DFT results

With PBE, we obtain for CdS3Sn (space group #148) a stiffness matrix element C13 of 34.22 GPa, a stiffness matrix element C33 of 79.97 GPa, a stiffness matrix element C44 of 4.70 GPa, a polycrystalline Poisson's ratio ν (Hill average) of 0.411, a polycrystalline P-wave velocity of 3.978 km s⁻¹ and an aggregate shear-wave velocity V_S of 1.543 km s⁻¹. With r²SCAN, we obtain for the point defect Pb_Cu in CuGaTe2 (copper gallium ditelluride) (space group #166) (on 1 of 7 sublattice sites) a density of electronic states g(E) within roughly 0.4 eV on either side of the Fermi level of 0.483 states/eV per atom.